Calculated properties

derived from the RPA on formation and cohesion (on PBEsol's orbitals) run on Ni3In2 [P63/mmc] finished: RPA formation energy of the compound per In atom = -0.41 eV
derived from the RPA on formation and cohesion (on PBEsol's orbitals) run on InPd [P213] finished: RPA formation energy of the compound per In atom = -1.20 eV